Computed values

diamond cubic Si [Fd-3m], W on Si's site, charge 0, spin 1, about Td symmetry, nucleus: Si with 3 Si at 2.36 Å and 1 W at 2.45 Å, 2.45 Å from the atom with the most spin, mean of 4 alike
functional: DFT-HSE06
net spin on the atom (in its Voronoi cell): 0.021 electrons
net s spin on the atom (in its PAW sphere): -0.008 electrons
net p spin on the atom (in its PAW sphere): -0.026 electrons
net d spin on the atom (in its PAW sphere): 0.012 electrons

4H-silicon carbide, interstitial Ni atom, 4H polytype, charge +1, spin 1/2, about Cs symmetry, nucleus: Si with 4 C at 1.85 to 1.89 Å, 3.74 Å from the atom with the most spin
functional: DFT-HSE06
net spin on the atom (in its Voronoi cell): 0.004 electrons
net s spin on the atom (in its PAW sphere): -0.001 electrons
net p spin on the atom (in its PAW sphere): -0.003 electrons
net d spin on the atom (in its PAW sphere): 0.004 electrons